Simulation summary

Q: What does r2SCAN give for monoclinic Pd3Au2Zn4 [C2/m]?
A: The interband ε2 averaged over 800–2500 nm is 26.